DFT results

gaseous FeF2⁻, quartet, anion of: iron difluoride
functional: ωB97X-D3(BJ)
harmonic wavenumber (mode 1 of 4 in ascending order): 143 cm-1
harmonic wavenumber (mode 2 of 4 in ascending order): 146 cm-1
harmonic wavenumber (mode 3 of 4 in ascending order): 493 cm-1
harmonic wavenumber (mode 4 of 4 in ascending order): 622 cm-1

ion-pair production in the gas phase (e + RuF2Cl → RuF2⁺ + Cl⁻ + e)
functional: B2GP-PLYP-D3(BJ)//ωB97X-D3(BJ)
remark: not checked against measurements
thermochemical threshold energy at 0 K: 9.27 eV

W (Im$\bar{3}$m), Sn_W at the 1/2⟨111⟩ edge dislocation, dislocation with b = 1/2⟨111⟩ lying along ⟨112⟩ in the (110) slip plane, defect–image distance 7.7 Å along the line
functional: DFT (PBEsol)
distance from Sn to its nearest atom (at the core): 2.76 Å
Löwdin charge of Sn (at the core): -0.34 e
distance of its best site from the core's centre: 1.8 Å
excess Voronoi volume of its best site in the clean core: 16.7 %

Pca21-phase ZrO$_{2}$ with Si on 6.25% of cation sites, the Si dopants taking adjacent cation planes normal to the polar phase's c axis in succession, fully relaxed Zr$_{30}$Si$_{2}$O$_{64}$ supercell
functional: r2SCAN+rVV10
effective coordination number of Si: 4.7
mean bond length of Si: 1.736 Å
effective coordination number of Zr: 6.4
mean bond length of Zr: 2.132 Å
effective coordination number of O: 3.0
mean bond length of O: 2.082 Å